PBE predicts that the (110) Ni₂Cu₃Al₅ surface (P4/mmm) (6.2 Å thick layer) has a computed energy band gap of 0.00 eV.

PBEsol gives the (101̄0) Co₂NiSi₆ surface (P3̄m1) (13.2 Å thick layer) a WF of 4.93 eV.